Simulation summary

Formula & Symmetry & Functional & Result \\
\hline
permingeatite (Cu₃SbSe₄) & - & r2SCAN meta-GGA & combined compliance S11 + S12 (0 K) 14.9 1/TPa; 0 K compliance matrix element S13 -9.75 1/TPa; 0 K compliance matrix element S33 24.9 1/TPa \\
C40 TiSi₂ & - & r2SCAN meta-GGA & combined compliance S11 + S12 (0 K) 2.68 1/TPa; 0 K compliance matrix element S13 -0.25 1/TPa; 0 K compliance matrix element S33 2.47 1/TPa \\
Ti₂NiO₅ & Cmcm, #63 & r2SCAN+U & 0 K compliance matrix element S11 4.18 1/TPa; 0 K compliance matrix element S22 5.01 1/TPa; 0 K compliance matrix element S33 4.44 1/TPa; 0 K compliance matrix element S12 -1.91 1/TPa; 0 K compliance matrix element S13 -1.01 1/TPa; 0 K compliance matrix element S23 -1.10 1/TPa \\
RuSrO₃ & Pnma, #62 & r2SCAN meta-GGA & 0 K compliance matrix element S11 5.29 1/TPa; 0 K compliance matrix element S22 4.25 1/TPa; 0 K compliance matrix element S33 5.68 1/TPa; 0 K compliance matrix element S12 -0.81 1/TPa; 0 K compliance matrix element S13 -2.43 1/TPa; 0 K compliance matrix element S23 -1.65 1/TPa \\
YCo12B6 & R-3m & r2SCAN meta-GGA & combined compliance S11 + S12 (0 K) 2.35 1/TPa; 0 K compliance matrix element S13 -0.80 1/TPa; 0 K compliance matrix element S33 3.16 1/TPa \\
t-Fe₃B & I4̄, #82 & r2SCAN meta-GGA & combined compliance S11 + S12 (0 K) 2.69 1/TPa; 0 K compliance matrix element S13 -0.92 1/TPa; 0 K compliance matrix element S33 3.52 1/TPa \\
chalcopyrite MgGeAs₂ & - & r2SCAN meta-GGA & combined compliance S11 + S12 (0 K) 13.9 1/TPa; 0 K compliance matrix element S13 -9.01 1/TPa; 0 K compliance matrix element S33 25.4 1/TPa \\
Mn₂Ge & P6₃/mmc, #194 & r2SCAN meta-GGA & combined compliance S11 + S12 (0 K) 4.10 1/TPa; 0 K compliance matrix element S13 -0.40 1/TPa; 0 K compliance matrix element S33 5.61 1/TPa \\
Co3Pt5 & P4/mmm & r2SCAN meta-GGA & combined compliance S11 + S12 (0 K) 2.70 1/TPa; 0 K compliance matrix element S13 -1.44 1/TPa; 0 K compliance matrix element S33 4.71 1/TPa \\
HgAg₂GeS₄ & I4̄2m, #121 & r2SCAN meta-GGA & combined compliance S11 + S12 (0 K) 19.1 1/TPa; 0 K compliance matrix element S13 -13.3 1/TPa; 0 K compliance matrix element S33 31.9 1/TPa \\
CdI2-type SnSe₂ & - & r2SCAN+rVV10 & combined compliance S11 + S12 (0 K) 7.76 1/TPa; 0 K compliance matrix element S13 -3.60 1/TPa; 0 K compliance matrix element S33 40.1 1/TPa \\
rutile SnO₂ & - & r2SCAN meta-GGA & combined compliance S11 + S12 (0 K) 3.18 1/TPa; 0 K compliance matrix element S13 -1.10 1/TPa; 0 K compliance matrix element S33 3.09 1/TPa \\
MoSeS & P3̄m1, #164 & r2SCAN+rVV10 & combined compliance S11 + S12 (0 K) 4.06 1/TPa; 0 K compliance matrix element S13 -1.50 1/TPa; 0 K compliance matrix element S33 27.9 1/TPa \\
cotunnite-type CaF₂ & - & r2SCAN meta-GGA & 0 K compliance matrix element S11 8.34 1/TPa; 0 K compliance matrix element S22 10.1 1/TPa; 0 K compliance matrix element S33 8.43 1/TPa; 0 K compliance matrix element S12 -2.19 1/TPa; 0 K compliance matrix element S13 -2.41 1/TPa; 0 K compliance matrix element S23 -2.57 1/TPa \\
C49 ZrSi₂ & - & r2SCAN meta-GGA & 0 K compliance matrix element S11 5.01 1/TPa; 0 K compliance matrix element S22 6.50 1/TPa; 0 K compliance matrix element S33 3.99 1/TPa; 0 K compliance matrix element S12 -1.69 1/TPa; 0 K compliance matrix element S13 -1.07 1/TPa; 0 K compliance matrix element S23 -0.99 1/TPa \\
MnSr₂Ge₂O₇ melilite & - & r2SCAN+U & combined compliance S11 + S12 (0 K) 6.56 1/TPa; 0 K compliance matrix element S13 -2.56 1/TPa; 0 K compliance matrix element S33 9.86 1/TPa \\
stannite ZnCu₂GeSe₄ & I4̄2m, #121 & r2SCAN meta-GGA & combined compliance S11 + S12 (0 K) 12.5 1/TPa; 0 K compliance matrix element S13 -7.44 1/TPa; 0 K compliance matrix element S33 19.9 1/TPa \\
chalcopyrite AlAgS₂ & - & r2SCAN meta-GGA & combined compliance S11 + S12 (0 K) 16.2 1/TPa; 0 K compliance matrix element S13 -11.9 1/TPa; 0 K compliance matrix element S33 29.8 1/TPa \\
W₂C & Pbcn, #60 & r2SCAN meta-GGA & 0 K compliance matrix element S11 2.91 1/TPa; 0 K compliance matrix element S22 2.39 1/TPa; 0 K compliance matrix element S33 2.44 1/TPa; 0 K compliance matrix element S12 -1.00 1/TPa; 0 K compliance matrix element S13 -1.09 1/TPa; 0 K compliance matrix element S23 -0.33 1/TPa \\
wurtzite InSb & P6₃mc, #186 & r2SCAN+rVV10 & combined compliance S11 + S12 (0 K) 10.2 1/TPa; 0 K compliance matrix element S13 -2.64 1/TPa; 0 K compliance matrix element S33 12.4 1/TPa \\
orthorhombic ZrSrO₃ & Pnma, #62 & r2SCAN meta-GGA & 0 K compliance matrix element S11 4.69 1/TPa; 0 K compliance matrix element S22 4.25 1/TPa; 0 K compliance matrix element S33 4.87 1/TPa; 0 K compliance matrix element S12 -0.91 1/TPa; 0 K compliance matrix element S13 -1.61 1/TPa; 0 K compliance matrix element S23 -1.19 1/TPa \\
TaN & P-62m & r2SCAN meta-GGA & combined compliance S11 + S12 (0 K) 1.44 1/TPa; 0 K compliance matrix element S13 -0.34 1/TPa; 0 K compliance matrix element S33 1.62 1/TPa \\
wurtzite ZnTe & P6₃mc, #186 & r2SCAN+rVV10 & combined compliance S11 + S12 (0 K) 9.05 1/TPa; 0 K compliance matrix element S13 -2.35 1/TPa; 0 K compliance matrix element S33 10.8 1/TPa \\
delafossite LaCuO2 & R-3m & r2SCAN meta-GGA & combined compliance S11 + S12 (0 K) 5.91 1/TPa; 0 K compliance matrix element S13 -2.25 1/TPa; 0 K compliance matrix element S33 6.68 1/TPa \\